Simulation summary

Hf2CN (P63/mmc) was studied in PBEsol, where its density of states within about 0.2 eV of the Fermi energy equals 0.343 states/eV per atom.
Ga2PSb (R3m) (-1.2% uniaxial strain along [0001]) was studied in LDA, where its density of states within about 0.2 eV of the Fermi energy equals 0.043 states/eV per atom.
Within r2SCAN+SOC, Ba2MgIn3 (Cm) (-0.75% biaxial strain in the (001) plane) is found to have a density of states within about 0.2 eV of the Fermi energy of 0.479 states/eV per atom.
Within HSE06, Ga4AlAs2Bi3 (Imm2) is found to have a density of states within about 0.2 eV of the Fermi energy of 0.010 states/eV per atom.
Within r2SCAN+SOC, ZrMoC2 (R3m) is found to have a density of states within about 0.2 eV of the Fermi energy of 0.656 states/eV per atom.
Mo2IrSi3 (P4/mmm) was studied in TM, where its density of states within about 0.2 eV of the Fermi energy equals 0.622 states/eV per atom.
Within HSEsol, HfTi5C3 (P31m) is found to have a density of states within about 0.2 eV of the Fermi energy of 0.389 states/eV per atom.
Within TASK, PdCo3Si4 (R3) is found to have a density of states within about 0.2 eV of the Fermi energy of 0.397 states/eV per atom.
Within AM05, InCu (P63/mmc) (at 5 GPa) is found to have a density of states within about 0.2 eV of the Fermi energy of 0.426 states/eV per atom and a mean Fermi speed of 10.53 10⁵ m/s.
CoSi (Pnma) was studied in HSE06, where its density of states within about 0.2 eV of the Fermi energy equals 0.166 states/eV per atom.
SnGeSi6 (R3) was studied in vdW-DF, where its density of states within about 0.2 eV of the Fermi energy equals 0.143 states/eV per atom.
Sc2CuAl (Amm2) was studied in BLYP, where its density of states within about 0.2 eV of the Fermi energy equals 0.925 states/eV per atom and its mean Fermi speed equals 2.542 10⁵ m/s.
Within r2SCAN, ScTiP2 (P4/mmm) is found to have a density of states within about 0.2 eV of the Fermi energy of 0.475 states/eV per atom, a mean Fermi speed of 5.055 10⁵ m/s, a Drude plasma energy ħω_p averaged over directions of 4.630 eV, a Drude ħω_p (ab-plane component) of 4.437 eV, an intraband plasma frequency ω_p (E ∥ c) of 4.994 eV and a bulk resistivity × MFP, directional mean of 12.90 10⁻¹⁶ Ω m².
MnIr2 (Cmmm) was studied in r2SCAN, where its density of states within about 0.2 eV of the Fermi energy equals 0.935 states/eV per atom, its spin polarisation of the electronic states near the Fermi level equals 55.05 % and its maximum local spin moment equals 3.458 μ_B.
La3GaO (Pm-3m) was studied in HSE06, where its density of states within about 0.2 eV of the Fermi energy equals 0.337 states/eV per atom.
Within AM05, merenskyite (PdTe2) (-1.5% uniaxial strain along [0001]) is found to have a density of states within about 0.2 eV of the Fermi energy of 0.497 states/eV per atom, a mean Fermi speed of 6.771 10⁵ m/s, an elastic strain energy of 1.159 meV per atom and a σ_uniaxial (tensile > 0) of -0.925 GPa.